DFT results

At the HSE06 level, interstitial Si in α-quartz SiO2 [P3221, #154] (net spin moment: 0 μB for charge +4, 1 μB for charge +3, metastable defect configuration for charge +3) (remark: one charge is never the lowest (negative U); an unsure charge correction; from an extrapolated curve; such values missed their lab check) shows a reorganisation energy λ for q = +3, starting at the q = +4 equilibrium geometry of 3.19 eV.

At the HISS level, Se on the O site in alpha-Al2O3 (total magnetic moment 1 μB for q = +1 and 0 μB for q = 0) (remark: one charge is never the lowest (negative U); such values missed their lab check) shows a reorganisation energy λ for q = +1, starting at the q = 0 equilibrium geometry of 1.23 eV, a Huang–Rhys factor S for relaxation in charge state +1 from the geometry of charge state 0 of 18, a 1D effective phonon energy ħΩ, charge +1, +1/0 CCD of 60 meV, a reorganisation energy λ for q = 0, starting at the q = +1 equilibrium geometry of 1.30 eV, a Huang–Rhys factor S for relaxation in charge state 0 from the geometry of charge state +1 of 18 and a 1D effective phonon energy ħΩ, charge 0, +1/0 CCD of 64 meV.

According to r2SCAN, Sb on the Ga site in InGaZnO4 [P2/m, #10] (cation-ordered structure, total magnetic moment 0 μB for q = +2 and 1 μB for q = +1) (remark: one charge is never the lowest (negative U); such values missed their lab check) has a reorganisation energy λ for q = +2, starting at the q = +1 equilibrium geometry of 1.15 eV, a Huang–Rhys factor S for relaxation in charge state +2 from the geometry of charge state +1 of 35, a 1D effective phonon energy ħΩ, charge +2, +2/+1 CCD of 28 meV and a 1D effective phonon energy ħΩ, charge +1, +2/+1 CCD of 21 meV.

At the DD-r2SCAN level, C on Si's site next to a vacancy of Si in diamond cubic Si [Fd-3m] (net spin 1 μB at charge +1 and 0 μB at charge 0) (remark: the spin is unsure; may be a broken-symmetry spin state; such values missed their lab check) shows a reorganisation energy λ for q = +1, starting at the q = 0 equilibrium geometry of 0.15 eV, a Huang–Rhys factor S for relaxation in charge state +1 from the geometry of charge state 0 of 12, a 1D effective phonon energy ħΩ, charge +1, +1/0 CCD of 13 meV, a reorganisation energy λ for q = 0, starting at the q = +1 equilibrium geometry of 0.16 eV, a Huang–Rhys factor S for relaxation in charge state 0 from the geometry of charge state +1 of 12 and a 1D effective phonon energy ħΩ, charge 0, +1/0 CCD of 14 meV.

At the HSE06 level, a vacancy of N in beta-Si3N4 [P63/m] (on the N site with 3 Si neighbours at a mean 1.74 Å, net spin 1 μB at charge 0 and 0 μB at charge -1, in a metastable form at charge 0) (remark: such values missed their lab check) shows a reorganisation energy λ for q = 0, starting at the q = -1 equilibrium geometry of 0.99 eV, a Huang–Rhys factor S for relaxation in charge state 0 from the geometry of charge state -1 of 18, a 1D effective phonon energy ħΩ, charge 0, 0/-1 CCD of 48 meV, a reorganisation energy λ for q = -1, starting at the q = 0 equilibrium geometry of 1.01 eV, a Huang–Rhys factor S for relaxation in charge state -1 from the geometry of charge state 0 of 17 and a 1D effective phonon energy ħΩ, charge -1, 0/-1 CCD of 54 meV.

According to HSE06, vanadium on the Hf site in monoclinic HfO2 (total magnetic moment 0 μB for q = +1 and 1 μB for q = 0) (remark: such values missed their lab check) has a reorganisation energy λ for q = +1, starting at the q = 0 equilibrium geometry of 0.99 eV, a Huang–Rhys factor S for relaxation in charge state +1 from the geometry of charge state 0 of 29, a 1D effective phonon energy ħΩ, charge +1, +1/0 CCD of 28 meV, a reorganisation energy λ for q = 0, starting at the q = +1 equilibrium geometry of 1.22 eV, a Huang–Rhys factor S for relaxation in charge state 0 from the geometry of charge state +1 of 38 and a 1D effective phonon energy ħΩ, charge 0, +1/0 CCD of 27 meV.

At the HSE06 level, a F–vacancy defect pair (F_C–V_Si) in 4H-SiC (Si_h–C_k site pair, total magnetization 1 μ_B (q = +2) and 2 μ_B (q = +1)) (remark: may be a broken-symmetry spin state; such values missed their lab check) shows a reorganisation energy λ for q = +2, starting at the q = +1 equilibrium geometry of 0.27 eV, a Huang–Rhys factor S for relaxation in charge state +2 from the geometry of charge state +1 of 4.2, a 1D effective phonon energy ħΩ, charge +2, +2/+1 CCD of 53 meV, a reorganisation energy λ for q = +1, starting at the q = +2 equilibrium geometry of 0.27 eV, a Huang–Rhys factor S for relaxation in charge state +1 from the geometry of charge state +2 of 4.3 and a 1D effective phonon energy ħΩ, charge +1, +2/+1 CCD of 53 meV.

At the HSE06 level, C on the O site in beta-Ga2O3 (O site with Ga coordination number 3 and average bond distance 1.91 Å, supercell moment 1 μB for charge +3, 0 μB for charge +2, metastable atomic arrangement for charge +2) (remark: it has rearranged away from the named sites; one charge is never the lowest (negative U); such values missed their lab check) shows a reorganisation energy λ for q = +3, starting at the q = +2 equilibrium geometry of 1.53 eV, a Huang–Rhys factor S for relaxation in charge state +3 from the geometry of charge state +2 of 57, a 1D effective phonon energy ħΩ, charge +3, +3/+2 CCD of 23 meV, a reorganisation energy λ for q = +2, starting at the q = +3 equilibrium geometry of 1.67 eV, a Huang–Rhys factor S for relaxation in charge state +2 from the geometry of charge state +3 of 43 and a 1D effective phonon energy ħΩ, charge +2, +3/+2 CCD of 35 meV.

According to HSE06, In on the Zr site in monoclinic ZrO2 [P21/c, #14] (total magnetic moment 2 μB for q = +1 and 1 μB for q = 0) (remark: the same atoms are lower as another defect; from an extrapolated curve; such values missed their lab check) has a reorganisation energy λ for q = +1, starting at the q = 0 equilibrium geometry of 1.07 eV and a Huang–Rhys factor S for relaxation in charge state +1 from the geometry of charge state 0 of 28.

At the DD-r2SCAN level, Pd on Ga's site in wurtzite GaN [P63mc] (net spin 3 μB at charge 0 and 2 μB at charge -1) (remark: such values missed their lab check) shows a reorganisation energy λ for q = 0, starting at the q = -1 equilibrium geometry of 0.48 eV, a Huang–Rhys factor S for relaxation in charge state 0 from the geometry of charge state -1 of 9.5, a 1D effective phonon energy ħΩ, charge 0, 0/-1 CCD of 42 meV, a reorganisation energy λ for q = -1, starting at the q = 0 equilibrium geometry of 0.49 eV, a Huang–Rhys factor S for relaxation in charge state -1 from the geometry of charge state 0 of 10 and a 1D effective phonon energy ħΩ, charge -1, 0/-1 CCD of 41 meV.

At the DD-r2SCAN level, N on the Si site in zinc-blende SiGe (ordered-alloy cell, N↑ − N↓ equivalent to 0 μB with defect charge +1 and 1 μB with defect charge 0) (remark: such values missed their lab check) shows a reorganisation energy λ for q = +1, starting at the q = 0 equilibrium geometry of 0.04 eV, a Huang–Rhys factor S for relaxation in charge state +1 from the geometry of charge state 0 of 1.5, a 1D effective phonon energy ħΩ, charge +1, +1/0 CCD of 27 meV, a reorganisation energy λ for q = 0, starting at the q = +1 equilibrium geometry of 0.04 eV, a Huang–Rhys factor S for relaxation in charge state 0 from the geometry of charge state +1 of 1.5 and a 1D effective phonon energy ħΩ, charge 0, +1/0 CCD of 27 meV.

At the r2SCAN level, an oxygen divacancy (V_O–V_O) in bixbyite In2O3 (net spin moment: 1 μB for charge +3, 0 μB for charge +2, metastable defect configuration for charge +3) (remark: one charge is never the lowest (negative U); the pair isn't bound at some charges; such values missed their lab check) shows a reorganisation energy λ for q = +3, starting at the q = +2 equilibrium geometry of 0.61 eV, a Huang–Rhys factor S for relaxation in charge state +3 from the geometry of charge state +2 of 23, a 1D effective phonon energy ħΩ, charge +3, +3/+2 CCD of 20 meV, a reorganisation energy λ for q = +2, starting at the q = +3 equilibrium geometry of 0.55 eV, a Huang–Rhys factor S for relaxation in charge state +2 from the geometry of charge state +3 of 20 and a 1D effective phonon energy ħΩ, charge +2, +3/+2 CCD of 19 meV.